Calculated properties

Crystal, System, Method, Remark, Result
non-crystalline InGaZnO4 with 6.9 surface OH groups per square nanometer, "reaction O-H* + Ru(EtCp)2 → O-Ru(EtCp)* + EtCpH (Ru(EtCp)2 = bis(ethylcyclopentadienyl)ruthenium) at a full inhibitor layer of butanethiol (bound by BuSH + OH* → C4H9S* + H2O; 5.2 per nm²), less one molecule per cell,, 1.16 nm² supercell, gas pressure 10 Pa", transition-state theory on r²SCAN+rVV10, not checked against measurements; a higher saddle may lie on the way; a lower path may exist; a spectator ligand has slipped on or left its metal; one patch of a glass that a learned potential made; the reference layer relaxed to a lower form; the slab has a lower form; with estimated vibrations, "Arrhenius activation energy Ea with the adsorbed state as initial state, T = 250 °C 4.19 eV; log10 of the attempt frequency for reaction from the adsorbed state in s⁻¹ at 250 °C 12.7; log10(k/s⁻¹) from the adsorbed state at 250 °C -27.7; lg(k_rev/s⁻¹), T = 250 °C 10.0; log10 γ (γ = reaction probability per collision) at 250 °C -40.3"
non-crystalline SiO2 with 4.1 surface OH groups per square nanometer, "reaction O-H* + HfCp2Me2 → O-Hf(C5H5)2Me* + CH4 (HfCp2Me2 = bis(cyclopentadienyl)dimethylhafnium), 1.45 nm² surface unit cell", ωB97M-V//r²SCAN+rVV10, r2SCAN+rVV10 missed its lab check on barriers; a lower path may exist; one patch of a glass that a learned potential made; the slab has a lower form, Ea from the adsorbed state 0.64 eV; saddle-point energy relative to the isolated reactants -0.66 eV